{"compound": "titanium", "space_group": "P6_3/mmc", "system": "Si at a substitutional site", "method": "r2SCAN meta-GGA", "μ(Si) [μ_B]": 0.0, "relaxation volume [Å³]": -7.2, "shortest silicon-titanium distance [Å]": 2.79}